First-principles data

According to Boltzmann equation in PET-MAD, on a structure that the potential relaxed and DFT didn't, CsSc₂TaO₆ (space group R3̄, rhombohedral) (temperature: 300) has an orientationally averaged κph at T = 300 K from the BTE with MLIP force constants of 3.64 W/m-K, a maximum directional lattice thermal conductivity κ_lat at T = 300 K (BTE with MLIP force constants) of 4.98 W/m-K, a lowest directional lattice thermal conductivity at 300 K from the Boltzmann transport equation with a machine-learning interatomic potential of 0.96 W/m-K, a ratio of maximum to minimum directional lattice thermal conductivity at 300 K from the Boltzmann transport equation with a machine learning interatomic potential of 5.17, a directionally averaged lattice thermal conductivity κL of the isotopically pure crystal at 300 K from the phonon BTE with an ML potential of 3.64 W/m-K and a mean relative phonon linewidth at 300 K (BTE, machine-learning potential) of 2.20 %.
At the Boltzmann equation in PET-MAD, on a structure that the potential relaxed and DFT didn't level, CuBe₂AlSe₄ (space group I4̄, tetragonal) (temperature: 300) shows an orientationally averaged κph at T = 300 K from the BTE with MLIP force constants of 12.53 W/m-K, a maximum directional lattice thermal conductivity κ_lat at T = 300 K (BTE with MLIP force constants) of 12.98 W/m-K, a lowest directional lattice thermal conductivity at 300 K from the Boltzmann transport equation with a machine-learning interatomic potential of 11.61 W/m-K, a ratio of maximum to minimum directional lattice thermal conductivity at 300 K from the Boltzmann transport equation with a machine learning interatomic potential of 1.12, a directionally averaged lattice thermal conductivity κL of the isotopically pure crystal at 300 K from the phonon BTE with an ML potential of 12.90 W/m-K and a mean relative phonon linewidth at 300 K (BTE, machine-learning potential) of 0.90 %.
According to Boltzmann equation in PET-MAD, on a structure that the potential relaxed and DFT didn't, Mg₃BeTe₄ (space group P4̄3m, cubic) (temperature: 300) has an orientationally averaged κph at T = 300 K from the BTE with MLIP force constants of 16.17 W/m-K, a maximum directional lattice thermal conductivity κ_lat at T = 300 K (BTE with MLIP force constants) of 16.17 W/m-K, a lowest directional lattice thermal conductivity at 300 K from the Boltzmann transport equation with a machine-learning interatomic potential of 16.17 W/m-K, a ratio of maximum to minimum directional lattice thermal conductivity at 300 K from the Boltzmann transport equation with a machine learning interatomic potential of 1.00, a directionally averaged lattice thermal conductivity κL of the isotopically pure crystal at 300 K from the phonon BTE with an ML potential of 17.72 W/m-K and a mean relative phonon linewidth at 300 K (BTE, machine-learning potential) of 0.79 %.
According to Boltzmann equation in PET-MAD, on a structure that the potential relaxed and DFT didn't, MgSiSb2 (space group I-42d) (temperature: 300) has an orientationally averaged κph at T = 300 K from the BTE with MLIP force constants of 10.47 W/m-K, a maximum directional lattice thermal conductivity κ_lat at T = 300 K (BTE with MLIP force constants) of 11.24 W/m-K, a lowest directional lattice thermal conductivity at 300 K from the Boltzmann transport equation with a machine-learning interatomic potential of 10.08 W/m-K, a ratio of maximum to minimum directional lattice thermal conductivity at 300 K from the Boltzmann transport equation with a machine learning interatomic potential of 1.11, a directionally averaged lattice thermal conductivity κL of the isotopically pure crystal at 300 K from the phonon BTE with an ML potential of 10.65 W/m-K and a mean relative phonon linewidth at 300 K (BTE, machine-learning potential) of 0.50 %.
At the Boltzmann equation in PET-OMat, on a structure that the potential relaxed and DFT didn't level, Mg₃MnO₄ (space group Pm3̄m, cubic) (temperature: 300) shows an orientationally averaged κph at T = 300 K from the BTE with MLIP force constants of 17.16 W/m-K, a maximum directional lattice thermal conductivity κ_lat at T = 300 K (BTE with MLIP force constants) of 17.16 W/m-K, a lowest directional lattice thermal conductivity at 300 K from the Boltzmann transport equation with a machine-learning interatomic potential of 17.16 W/m-K, a ratio of maximum to minimum directional lattice thermal conductivity at 300 K from the Boltzmann transport equation with a machine learning interatomic potential of 1.00, a directionally averaged lattice thermal conductivity κL of the isotopically pure crystal at 300 K from the phonon BTE with an ML potential of 17.51 W/m-K and a mean relative phonon linewidth at 300 K (BTE, machine-learning potential) of 1.92 %.
At the Boltzmann equation in PET-MAD, on a structure that the potential relaxed and DFT didn't level, ZnAlAsSe (space group Pmm2, orthorhombic) (temperature: 300, grain: 20) shows an orientationally averaged κph at T = 300 K from the BTE with MLIP force constants of 17.89 W/m-K, a maximum directional lattice thermal conductivity κ_lat at T = 300 K (BTE with MLIP force constants) of 21.53 W/m-K, a lowest directional lattice thermal conductivity at 300 K from the Boltzmann transport equation with a machine-learning interatomic potential of 14.66 W/m-K, a ratio of maximum to minimum directional lattice thermal conductivity at 300 K from the Boltzmann transport equation with a machine learning interatomic potential of 1.47, a directionally averaged lattice thermal conductivity κL of the isotopically pure crystal at 300 K from the phonon BTE with an ML potential of 18.38 W/m-K and a mean relative phonon linewidth at 300 K (BTE, machine-learning potential) of 1.01 %.
At the Boltzmann equation in PET-MAD, on a structure that the potential relaxed and DFT didn't level, LuCu₆Sc₂In₃O₁₂ (space group P3̄1m, trigonal) (temperature: 300, grain: 50) shows an orientationally averaged κph at T = 300 K from the BTE with MLIP force constants of 10.29 W/m-K, a maximum directional lattice thermal conductivity κ_lat at T = 300 K (BTE with MLIP force constants) of 10.77 W/m-K, a lowest directional lattice thermal conductivity at 300 K from the Boltzmann transport equation with a machine-learning interatomic potential of 9.35 W/m-K, a ratio of maximum to minimum directional lattice thermal conductivity at 300 K from the Boltzmann transport equation with a machine learning interatomic potential of 1.15, a directionally averaged lattice thermal conductivity κL of the isotopically pure crystal at 300 K from the phonon BTE with an ML potential of 10.43 W/m-K and a mean relative phonon linewidth at 300 K (BTE, machine-learning potential) of 1.45 %.
According to Boltzmann equation in PET-MAD, on a structure that the potential relaxed and DFT didn't, SrBiScHfO₆ (space group Pc, monoclinic) (temperature: 300) has an orientationally averaged κph at T = 300 K from the BTE with MLIP force constants of 1.64 W/m-K, a maximum directional lattice thermal conductivity κ_lat at T = 300 K (BTE with MLIP force constants) of 1.77 W/m-K, a lowest directional lattice thermal conductivity at 300 K from the Boltzmann transport equation with a machine-learning interatomic potential of 1.52 W/m-K, a ratio of maximum to minimum directional lattice thermal conductivity at 300 K from the Boltzmann transport equation with a machine learning interatomic potential of 1.16, a directionally averaged lattice thermal conductivity κL of the isotopically pure crystal at 300 K from the phonon BTE with an ML potential of 1.64 W/m-K and a mean relative phonon linewidth at 300 K (BTE, machine-learning potential) of 4.79 %.
According to Boltzmann equation in PET-MAD, on a structure that the potential relaxed and DFT didn't, MgAlSbTe (space group Pna2₁, orthorhombic) (temperature: 300) has an orientationally averaged κph at T = 300 K from the BTE with MLIP force constants of 10.53 W/m-K, a maximum directional lattice thermal conductivity κ_lat at T = 300 K (BTE with MLIP force constants) of 12.23 W/m-K, a lowest directional lattice thermal conductivity at 300 K from the Boltzmann transport equation with a machine-learning interatomic potential of 9.32 W/m-K, a ratio of maximum to minimum directional lattice thermal conductivity at 300 K from the Boltzmann transport equation with a machine learning interatomic potential of 1.31, a directionally averaged lattice thermal conductivity κL of the isotopically pure crystal at 300 K from the phonon BTE with an ML potential of 10.84 W/m-K and a mean relative phonon linewidth at 300 K (BTE, machine-learning potential) of 0.69 %.
According to Boltzmann equation in PET-MAD, on a structure that the potential relaxed and DFT didn't, Li₂Si₂O₅ (LS2) (space group Pmmn, orthorhombic) (temperature: 300) has an orientationally averaged κph at T = 300 K from the BTE with MLIP force constants of 22.70 W/m-K, a maximum directional lattice thermal conductivity κ_lat at T = 300 K (BTE with MLIP force constants) of 47.97 W/m-K, a lowest directional lattice thermal conductivity at 300 K from the Boltzmann transport equation with a machine-learning interatomic potential of 9.17 W/m-K, a ratio of maximum to minimum directional lattice thermal conductivity at 300 K from the Boltzmann transport equation with a machine learning interatomic potential of 5.23, a directionally averaged lattice thermal conductivity κL of the isotopically pure crystal at 300 K from the phonon BTE with an ML potential of 23.14 W/m-K and a mean relative phonon linewidth at 300 K (BTE, machine-learning potential) of 1.14 %.
According to Boltzmann equation in PET-MAD, on a structure that the potential relaxed and DFT didn't, Y₂Mo₃O₁₂ (yttrium molybdate) (space group C2/c, monoclinic) (temperature: 300) has an orientationally averaged κph at T = 300 K from the BTE with MLIP force constants of 1.31 W/m-K, a maximum directional lattice thermal conductivity κ_lat at T = 300 K (BTE with MLIP force constants) of 1.38 W/m-K, a lowest directional lattice thermal conductivity at 300 K from the Boltzmann transport equation with a machine-learning interatomic potential of 1.21 W/m-K, a ratio of maximum to minimum directional lattice thermal conductivity at 300 K from the Boltzmann transport equation with a machine learning interatomic potential of 1.14, a directionally averaged lattice thermal conductivity κL of the isotopically pure crystal at 300 K from the phonon BTE with an ML potential of 1.31 W/m-K and a mean relative phonon linewidth at 300 K (BTE, machine-learning potential) of 4.00 %.
According to Boltzmann equation in PET-MAD, on a structure that the potential relaxed and DFT didn't, Al₃Ge₂Sb₃ (space group R3m, rhombohedral) (temperature: 300) has an orientationally averaged κph at T = 300 K from the BTE with MLIP force constants of 26.45 W/m-K, a maximum directional lattice thermal conductivity κ_lat at T = 300 K (BTE with MLIP force constants) of 27.33 W/m-K, a lowest directional lattice thermal conductivity at 300 K from the Boltzmann transport equation with a machine-learning interatomic potential of 24.69 W/m-K, a ratio of maximum to minimum directional lattice thermal conductivity at 300 K from the Boltzmann transport equation with a machine learning interatomic potential of 1.11, a directionally averaged lattice thermal conductivity κL of the isotopically pure crystal at 300 K from the phonon BTE with an ML potential of 27.47 W/m-K and a mean relative phonon linewidth at 300 K (BTE, machine-learning potential) of 0.35 %.
According to Boltzmann equation in PET-OMAD, on a structure that the potential relaxed and DFT didn't, MgTa₂O₆ (magnesium ditantalate) (space group P4₂/mnm, tetragonal) (temperature: 300) has an orientationally averaged κph at T = 300 K from the BTE with MLIP force constants of 7.60 W/m-K, a directionally averaged lattice thermal conductivity κL of the isotopically pure crystal at 300 K from the phonon BTE with an ML potential of 7.62 W/m-K, a mean relative phonon linewidth at 300 K (BTE, machine-learning potential) of 2.54 %, a wave-like tunneling fraction of κL at 300 K from the Boltzmann transport equation with a machine learning potential of 6.29 %, a relative weight of the four-phonon channel in the scattering of phonons that carry heat, from MLIP-based Boltzmann transport at 300 K of 8.6 % and a Λ at κ_cum/κL = 0.5 (MLP-based phonon BTE, 300 K) of 28.9 nm.
According to Boltzmann equation in PET-MAD, on a structure that the potential relaxed and DFT didn't, Ca₂HfBe₂As₄ (space group R3̄m, rhombohedral) (temperature: 300) has an orientationally averaged κph at T = 300 K from the BTE with MLIP force constants of 6.86 W/m-K, a maximum directional lattice thermal conductivity κ_lat at T = 300 K (BTE with MLIP force constants) of 8.76 W/m-K, a lowest directional lattice thermal conductivity at 300 K from the Boltzmann transport equation with a machine-learning interatomic potential of 3.05 W/m-K, a ratio of maximum to minimum directional lattice thermal conductivity at 300 K from the Boltzmann transport equation with a machine learning interatomic potential of 2.87, a directionally averaged lattice thermal conductivity κL of the isotopically pure crystal at 300 K from the phonon BTE with an ML potential of 6.92 W/m-K and a mean relative phonon linewidth at 300 K (BTE, machine-learning potential) of 0.95 %.
At the Boltzmann equation in PET-MAD, on a structure that the potential relaxed and DFT didn't level, LiCuIn₂Te₄ (space group I4̄, tetragonal) (temperature: 300) shows an orientationally averaged κph at T = 300 K from the BTE with MLIP force constants of 6.50 W/m-K, a maximum directional lattice thermal conductivity κ_lat at T = 300 K (BTE with MLIP force constants) of 6.76 W/m-K, a lowest directional lattice thermal conductivity at 300 K from the Boltzmann transport equation with a machine-learning interatomic potential of 6.37 W/m-K, a ratio of maximum to minimum directional lattice thermal conductivity at 300 K from the Boltzmann transport equation with a machine learning interatomic potential of 1.06, a directionally averaged lattice thermal conductivity κL of the isotopically pure crystal at 300 K from the phonon BTE with an ML potential of 6.60 W/m-K and a mean relative phonon linewidth at 300 K (BTE, machine-learning potential) of 1.58 %.
According to Boltzmann equation in PET-MAD, on a structure that the potential relaxed and DFT didn't, As₂Te₂Se (space group P2₁/c, monoclinic) (temperature: 300) has an orientationally averaged κph at T = 300 K from the BTE with MLIP force constants of 0.53 W/m-K, a maximum directional lattice thermal conductivity κ_lat at T = 300 K (BTE with MLIP force constants) of 0.73 W/m-K, a lowest directional lattice thermal conductivity at 300 K from the Boltzmann transport equation with a machine-learning interatomic potential of 0.33 W/m-K, a ratio of maximum to minimum directional lattice thermal conductivity at 300 K from the Boltzmann transport equation with a machine learning interatomic potential of 2.23, a directionally averaged lattice thermal conductivity κL of the isotopically pure crystal at 300 K from the phonon BTE with an ML potential of 0.53 W/m-K and a mean relative phonon linewidth at 300 K (BTE, machine-learning potential) of 2.37 %.